{"compound": "neutral Lu atom interacting with a second neutral Lu atom in vacuum", "system": "b = 0 trajectory on the lowest electronic state found, as a function of relative translational energy", "method": "scalar-relativistic MP2", "remark": "not checked against measurements; far from CCSD(T), as second order isn't enough", "distance of closest approach at 3 eV [Å]": 1.954, "distance of closest approach at 10 eV [Å]": 1.700, "distance of closest approach at 30 eV [Å]": 1.448}
{"compound": "an isolated pair of neutral Ca and V atoms", "system": "lowest electronic state found, head-on collision, by centre-of-mass energy", "method": "scalar-relativistic CCSD(T)", "remark": "not checked against measurements", "distance of closest approach at 10 eV [Å]": 1.496, "distance of closest approach at 100 eV [Å]": 0.934, "distance of closest approach at 300 eV [Å]": 0.705, "distance of closest approach at 1000 eV [Å]": 0.4858, "distance of closest approach at 3000 eV [Å]": 0.3243}
{"compound": "isolated neutral Ti–Hf atom pair", "system": "b = 0 trajectory on the lowest electronic state found, as a function of relative translational energy", "method": "scalar-relativistic CCSD(T)", "remark": "not checked against measurements; lacks spin-orbit coupling, which matters here", "distance of closest approach at 10 eV [Å]": 1.506, "distance of closest approach at 30 eV [Å]": 1.305}